Within r2SCAN molecular dynamics, one impact of a neutral 25 eV Ar atom on fluorinated (1̄11) surface of monoclinic HfO₂, carrying 18.3 F per nm², after 4.6 exchanges per nm², each of an O for 2 F (incidence along the surface normal, lateral distance 0.85 Å to the F atom 2.1 Å below the top and 1.61 Å to the Hf atom 2.9 Å below the top, slab temperature 0 K) (remark: the total energy wasn't well conserved; one trajectory, not a mean) is found to have an energy of the most energetic O recoil in the target of 1.42 eV, an energy of the most energetic Hf recoil in the target of 0.91 eV and an energy of the most energetic F recoil in the target of 7.95 eV.